First-principles data

In3Ga3Al2Sb8 in Cm, Pb substituting for Ga (site 1 of 3), 1 in 9 by HSE (remark: doubtful: it includes the strain energy of another functional's geometry) -> ΔE_sub 1.24 eV